First-principles data

Calculations on W3Mo4 intermetallic (C2/m) with EAM (force field) yield a G_Hill of 137.8 GPa, an E_Hill of 357.5 GPa, an isotropic Poisson ratio (VRH) of 0.297, a longitudinal wave velocity of the polycrystalline aggregate of 5.834 km/s, a transverse sound velocity vt of the polycrystalline aggregate of 3.136 km/s and a Debye temperature from elastic constants of 415.1 K.
Calculations on Te substituting for Br (next to 2 Ca) in Rb2CaBr4 (C2/m) (1 in 20) with hybrid DFT (HSE06) yield an a-axis lattice constant of 14.57 angstrom, a b-axis lattice constant of 4.433 angstrom, a lattice constant c of 9.207 angstrom, a doped-site bond distance d_avg, averaged over the 2 nearest neighbours of 3.144 angstrom and a change in average atomic volume of 2.152 %.
Calculations on a neutral As-on-In antisite defect (site 5 of 6) in In6GaP4As3 (Cm) (calculated in a cell of 42 atoms) with DFT (r2SCAN) yield a total spin magnetic moment of the cell of 0.000 μ_B and a maximum local spin moment of 0.000 μ_B.
With DFT (LDA), we obtain for S on the O site (next to 2 Cu) in YCuO3 (yttrium copper oxide) (Pbcm) (site fraction 1/24) (remark: doubtful: it includes the strain energy of another functional's geometry) a substitution energy E_sub of 2.3 eV.
Calculations on Mg8In6AlCd intermetallic (I4/mmm) with MACE-MPA-0 (machine-learned potential) yield a compression modulus of 40 GPa.
Calculations on Sb on the S site in SnSSe (P6_3mc) (site fraction 1/8) with r²SCAN+D3(BJ) yield a substitution energy E_sub of 2.1 eV.
With EV93, we obtain for a sheet of BSe (P-3m1) (1 layer) (remark: doubtful) a me* of 0.34 mₑ.
Calculations on the (100) surface plane of SrIr2In2 intermetallic (I4/mmm) (t_film = 4.5 Å) with hybrid DFT (HSE06) yield a vacuum work function of 3.7 eV.
Calculations on KTiS2 (potassium titanium sulfide) (R-3m) with DFT (r2SCAN) yield a V/N of 21 Å³ per atom.
Calculations on the (110) surface of FeCo5Ga4 (P4/mmm) (8.0 Å film) with hybrid DFT (HSE06) yield a total magnetic moment per atom of 1.1 μB per atom.
With DFT (r2SCAN), we obtain for the (110) surface of Ti4RuPd (P4/mmm) (6.5 Å film) a vacuum work function of 4.2 eV.
With hybrid DFT (HSE06), we obtain for the (10-10) surface of Rb2NaIrBr6 (P-3m1) (12.7 Å film) a computed min. direct gap of 3.349 eV.